SiGe (P3m1), (11-20) surface, 7.9 Å film, hydrogen-capped; PBEsol0; electron affinity χ 2.88 eV
NiPtTe2 (R3m), neutral Ni_Pt, under +1.5% of biaxial strain in the (0001) plane, 28-atom cell, from the pure elements; rev-vdW-DF2; defect formation enthalpy ΔHf 0.38 eV
2H-SnS2 (P-3m1), sheet, 2 layers; r²SCAN+D3(BJ); electron effective mass m* 0.39 m_0
B4CoFe2Ni (Pm); DFT-PBEsol; lattice parameter a 3.940 Å; unit-cell edge length b 2.986 Å; unit-cell edge length c 5.207 Å; angle between the a and c axes of the conventional cell 90.85 °
Ag3H4LiPt2 (C2); PET-OMat-S (machine-learned potential); mean atomic volume 11.8 Å³/atom
GaIn5Se2Te4, isolated sheet; PBE+rVV10L; electron affinity χ 3.90 eV
Ge4H, isolated sheet, with Br for the outermost H; MS2; electron affinity χ 5.31 eV
Ge2Ru, slab model of the (111) surface, about 14 Å thick, with Ir for the outermost Ge; DFT-PBE; mean density of states in a window of roughly ±0.2 eV centred on EF 0.888 states/eV per atom
ordered Hf0.25Ti0.75Si2 (Amm2), neutral V_Si (next to 2 Hf, 4 Si and 2 Ti), 36-atom cell, from the pure elements; r²SCAN+rVV10 (remark: doubtful: it includes the strain energy of another functional's geometry); defect formation enthalpy ΔHf 1.39 eV
cuprite-type Ag2O, (111)-oriented surface, 5.6 Å film; DFT-r2SCAN; mean NN distance 2.063 Å; vertical distance between the film's topmost and bottommost nuclei 4.172 Å; minimum interatomic distance 2.034 Å
Ge2NiPd (Pmn2_1), (100)-oriented surface, 5.2 Å film; DFT-PBE; theoretical Eg 0.00 eV
Mg3Zn2O5 (I4/mmm), In substituting for Zn, 25% In; DFT-r2SCAN; lattice parameter a 2.959 Å; unit-cell edge length c 23.77 Å; average bond length at the dopant site (6 nearest neighbors) 2.391 Å; ΔV_atom/V_atom 9.841 %